Computed values

## ErNaO2 (C2/c)
r2SCAN shifted to the HSE06 gap results
remark: 4f levels left out
onset of direct absorption at 1 per μm: 5.89 eV
calculated onset above band gap: 0.02 eV
onset of direct absorption at 10 per μm: 6.47 eV
direct absorption at 589 nm: 0.00 per μm
efficiency of an ideal solar cell 0.5 μm thick by direct absorption: 0.0 %

## Ga3Co4Sc2 (Cmce)
r2SCAN meta-GGA results
field gradient Vzz (Sc): 2.55 ×10²¹ V/m²
field gradient's asymmetry (Sc): 0.15
quadrupole coupling size (Sc): 13.6 MHz
highest NQR line (Sc): 2.90 MHz

## InPd6Sr2 (C2/m)
r2SCAN meta-GGA results
interband ε2 (3 eV): 8.9
interband ε2 (5 eV): 5.3

## SrMg3Pt (P21/m)
r2SCAN meta-GGA results
electrons per atom (filled shells, Pt 5d): 9.5
band centre from the Fermi level (filled shells, Pt 5d): -3.13 eV